Computed values

Q: What does RPBE on r2SCAN geometries give for Nb migration by the vacancy mechanism in RuAl [Pm-3m] (starting from Nb on Ru's site and a vacancy of Ru, whose lowest pair has Nb moved to Al's site) (remark: the same calculation in r2SCAN missed its lab check; an upper bound)?
A: The activation energy of diffusion at a fixed vacancy concentration is 2.04 eV.

Q: What does r²SCAN give for vacancy-mediated Co diffusion in OsAl [#221] (on the Os sublattice, in a pair with one Os vacancy) (remark: this method missed its lab check; an upper bound)?
A: The activation energy of diffusion at a fixed vacancy concentration is 2.72 eV.

Task: estimate the r²SCAN result for Mn migration by the vacancy mechanism in IrAl [Pm-3m] (on Ir's site, paired with a vacancy of Ir) (remark: this method missed its lab check; the ideal crystal is unstable in this method; may not be converged with the cell's size; an upper bound).
Answer: activation energy of diffusion at a fixed vacancy concentration 5.15 eV

Q: What does r²SCAN give for vacancy-mediated In diffusion in molybdenum hemicarbide (Mo2C) [#60] (on the Mo site, paired with a V_Mo, axes a < c < b) (remark: this method missed its lab check)?
A: The activation energy of diffusion at a fixed vacancy concentration is 2.43 eV.

Q: What does r²SCAN give for vacancy-mediated Mg diffusion in titanium disilicide (TiSi2) [#63] (on the Si site, paired with a V_Si, axes a < c < b) (remark: this method missed its lab check)?
A: The activation energy of diffusion at a fixed vacancy concentration is 0.80 eV.

Q: What does PBEsol on r2SCAN geometries give for Cd migration by the vacancy mechanism in Ti2CN [I41/amd] (an ordered alloy, on Ti's site, paired with a vacancy of Ti) (remark: the same calculation in r2SCAN missed its lab check)?
A: The activation energy of diffusion at a fixed vacancy concentration is 4.27 eV.

Q: What does RPBE on r2SCAN geometries give for Li migration by the vacancy mechanism in NbN [P-6m2] (on Nb's site, paired with a vacancy of Nb) (remark: the same calculation in r2SCAN missed its lab check)?
A: The activation energy of diffusion at a fixed vacancy concentration is 1.42 eV.

Task: estimate the RPBE on r2SCAN geometries result for vacancy-mediated Cd diffusion in molybdenum monocarbide (MoC) [#187] (on the C sublattice, in a pair with one C vacancy) (remark: the same calculation in r2SCAN missed its lab check; an upper bound).
Answer: activation energy of diffusion at a fixed vacancy concentration 1.78 eV